N3 Nb1 Ta2 [Amm2] by MACE-MPA-0 (machine-learned potential) -> shear modulus (Hill average) 171.3 GPa, Young's modulus (Hill average) 451.3 GPa, Poisson's ratio (Hill average) 0.317, longitudinal speed of sound in a polycrystal 7.117 km/s, transverse speed of sound in a polycrystal 3.683 km/s, elastic Debye temperature 553.8 K
SnSSe [P21/m], sheet, 1 layer by revPBE+D3(BJ) (remark: doubtful: it includes the strain energy of another functional's geometry) -> energy of formation -0.37 eV per atom
Al2 Ga1 In1 N4 [Pm], point defect Cu_i (q = 0), 32-atom supercell, referenced to the pure elements by PET-OMat-S+D3(BJ) (machine-learned potential) -> defect formation energy 4.06 eV
K1 La2 Rb1 Te4 [C2/m], (010) surface, 7.1-Å-thick slab by vdW-DF-cx -> electron affinity 2.74 eV
B2 K3 Nb1 O12 Ta2 [Amm2] by r2SCAN -> mean electron mass 0.65 electron masses
alpha-Bi2Pd [C2/m], (010) surface, 8.5-Å-thick slab by SevenNet-l3i5 (machine-learned potential) -> surface energy 0.48 J/m²
IGZO [R3m], (11-20) surface, 5.0-Å-thick slab by PET-MAD-S 1.6 (machine-learned potential) -> surface energy 1.37 J/m²
α-MgH2 [P42/mnm], (001) surface, 9.0 Å film by HSE06@PBE -> ionization potential 6.23 eV